Computed values

According to HISS, a (100) film of CaMgSb2 (~9 Å thick ({100} of the parent tetragonal lattice), outermost Mg replaced by Cd) has a calculated band gap Eg of 0.47 eV.

At the HSE12s level, Hf3Zr2CN4(1 1 0) in I4/mmm (4.5 Å thick) shows a calculated band gap Eg of 0.00 eV.

At the rev-vdW-DF2 level, ordered In2Hf0.5Ti0.5Se3 in Pm shows a calculated band gap Eg of 0.00 eV.

At the HISS level, PdAg2(0 0 1) in Pnma (13.6 Å thick) shows a calculated band gap Eg of 0.00 eV.

According to HSE06, Pt3Sn(0001) in P63/mmc (9.2 Å thick) has a calculated band gap Eg of 0.00 eV.

According to HSE06, Ge5Si(0 1 0) in P21/m (H-passivated thin film, t = 8.0 Å) has a calculated band gap Eg of 1.79 eV.

At the r2SCAN-L level, Cu2SnS3(0 1 0) in Imm2 (22.8 Å thick) shows a calculated band gap Eg of 0.00 eV.

According to HSE06, Zr3Ir2NiZnAl2 in Amm2 has a calculated band gap Eg of 0.00 eV.